First-principles data

At the r2SCAN+rVV10 level, CaO-Al<sub>2</sub>O<sub>3</sub>-SiO<sub>2</sub>-MgO glass (molar ratio 38.3:18.5:36.8:6.5) (remark: a learned potential made the glass) shows a harmonic heat capacity at 100 K of 0.281 J/(g K), a harmonic heat capacity at 150 K of 0.442 J/(g K), a harmonic heat capacity at 200 K of 0.570 J/(g K), a harmonic heat capacity at 250 K of 0.672 J/(g K), a harmonic heat capacity at 300 K of 0.752 J/(g K) and a harmonic heat capacity at 400 K of 0.867 J/(g K). At the r2SCAN+rVV10 level, Si<sub>0.41</sub>Al<sub>0.38</sub>Ca<sub>0.21</sub>O<sub>1.6</sub> glass (remark: a learned potential made the glass) shows a harmonic heat capacity at 500 K of 0.954 J/(g K) and a harmonic heat capacity at 600 K of 1.01 J/(g K). According to hybrid DFT (HSE06), a vacancy on the N site in Al-N glass (50 at.% N, balance Al) (site-averaged) (remark: this method missed its lab check in oxides; a learned potential made the glass; often inside a band) has a vertical charge transition level above the VBM, charge +2 to +3 of -0.20 eV, an E<sub>c</sub> − E<sub>vert</sub>(+2→+3) of 3.72 eV, a vertical charge transition level above the VBM, charge +1 to +2 of -0.14 eV and an E<sub>c</sub> − E<sub>vert</sub>(+1→+2) of 3.66 eV. At the r2SCAN+rVV10 level, Ta<sub>0.95</sub>Hf<sub>0.05</sub>O<sub>2.48</sub> glass (remark: a learned potential made the glass) shows a harmonic heat capacity at 500 K of 0.345 J/(g K) and a harmonic heat capacity at 600 K of 0.358 J/(g K). At the r2SCAN with HSE06's shift level, S<sub>0.58</sub>Si<sub>0.21</sub>Se<sub>0.21</sub> glass (remark: a learned potential made the glass; this method failed a lab check: Tauc gap, between like materials) shows a calculated Tauc optical gap of 2.315 eV. At the r2SCAN+rVV10 level, boron-carbon-hydrogen glass (33 at.% B, 42 at.% C and 25 at.% H, mass density 2.004 g cm⁻³) (remark: a learned potential made the glass; this method failed its lab check; its conductivities tend to be low) shows an AF thermal conductivity at 600 K of 1.77 W/m·K. According to r2SCAN+rVV10, silicon magnesium oxynitride glass (Mg/(Si+Mg) = 0.42, N/(N+O) = 0.26) (remark: a learned potential made the glass) has a harmonic heat capacity at 500 K of 1.01 J/(g K) and a harmonic heat capacity at 600 K of 1.07 J/(g K). At the r2SCAN+rVV10 level, amorphous Si94Ca6 oxynitride with 80% N (remark: a learned potential made the glass) shows an electronic dielectric constant of 3.77 and a static dielectric constant of 8.69. According to r2SCAN+rVV10, Se<sub>0.56</sub>Te<sub>0.31</sub>As<sub>0.13</sub> glass (remark: a learned potential made the glass) has a mean Born charge of As of 1.81 e, a mean Born charge of Se of -0.85 e and a mean Born charge of Te of 0.78 e. According to r2SCAN+rVV10, ZnInGaO<sub>x</sub> glass (Zn:In:Ga = 43:30:27) (remark: a learned potential made the glass; this method failed its lab check; its conductivities tend to be low) has an AF thermal conductivity at 100 K of 0.465 W/m·K, an AF thermal conductivity at 150 K of 0.602 W/m·K, an AF thermal conductivity at 200 K of 0.693 W/m·K, an AF thermal conductivity at 250 K of 0.754 W/m·K, an AF thermal conductivity at 400 K of 0.846 W/m·K and an AF thermal conductivity at 500 K of 0.873 W/m·K. At the r2SCAN with HSE06's shift level, Te<sub>0.49</sub>S<sub>0.23</sub>Si<sub>0.16</sub>Sb<sub>0.12</sub> glass (remark: a learned potential made the glass; this method failed a lab check: Tauc gap, between like materials) shows a calculated Tauc optical gap of 1.035 eV. At the r2SCAN with HSE06's shift level, Si<sub>0.61</sub>B<sub>0.26</sub>Zr<sub>0.13</sub>O<sub>1.87</sub> glass (remark: a learned potential made the glass) shows a calculated Tauc optical gap of 6.380 eV and a refractive index at 633 nm of 1.549. At the r2SCAN+rVV10 level, Ga<sub>0.63</sub>Zn<sub>0.37</sub>O<sub>1.32</sub> glass (remark: a learned potential made the glass) shows a harmonic heat capacity at 500 K of 0.578 J/(g K) and a harmonic heat capacity at 600 K of 0.598 J/(g K). At the r2SCAN+rVV10 level, Zn<sub>0.29</sub>In<sub>0.27</sub>Ge<sub>0.23</sub>Sn<sub>0.21</sub>O<sub>1.58</sub> glass (remark: a learned potential made the glass) shows a ρ of 5.984 g/cc, a Young's modulus of 102.894 GPa, a mean cation coordination number of 5.044, an avg. bond length of 2.015 angstrom and an E<sub>form</sub> of -1.731 eV atom⁻¹. At the r2SCAN+rVV10 level, silicon aluminum oxynitride glass (Al/(Si+Al) = 0.18, N/(N+O) = 0.67) (remark: a learned potential made the glass) shows a harmonic heat capacity at 100 K of 0.181 J/(g K), a harmonic heat capacity at 150 K of 0.336 J/(g K), a harmonic heat capacity at 200 K of 0.479 J/(g K), a harmonic heat capacity at 250 K of 0.603 J/(g K), a harmonic heat capacity at 300 K of 0.707 J/(g K) and a harmonic heat capacity at 400 K of 0.863 J/(g K). At the DFT (r2SCAN) level, amorphous Fe56B27Ge11C6 (remark: a learned potential made the glass) shows a harmonic heat capacity at 500 K of 0.535 J/(g K) and a harmonic heat capacity at 600 K of 0.547 J/(g K).